First-principles data

Calculations on the etch step (*O)3SiF + FNO(g) → (*O)2SiF2 + *ONO (FNO breaking the Si-O back bond) on a-SiO2 surface at a coverage of 4.1 F nm⁻² (cleavage of the 1.64 Å bond of the Si initially coordinated by F at 1.56 Å and O at 1.61, 1.62 and 1.64 Å, cell area 1.45 nm²) with transition-state theory on r2SCAN+rVV10 (remark: this method missed its lab check on barriers; a lower path may exist; one patch of a glass that a learned potential made; one site of one small amorphous model; the surface is metastable, as it has a lower form) yield a log10 of the elementary-step rate per free surface site in s⁻¹ from the gas at p = 1 Torr and T = 25 °C of -4.7, a log10 of the elementary-step rate per free surface site in s⁻¹ from the gas at p = 1 Torr and T = 250 °C of -2.2, a log10 of the elementary-step rate per free surface site in s⁻¹ from the gas at p = 1 Torr and T = 600 °C of -0.6, a log10 k (k in s⁻¹, reaction from the adsorbed state, 25 °C) of -0.2, a log10 k (k in s⁻¹, reaction from the adsorbed state, 250 °C) of 5.2 and a log10 k (k in s⁻¹, reaction from the adsorbed state, 600 °C) of 8.0.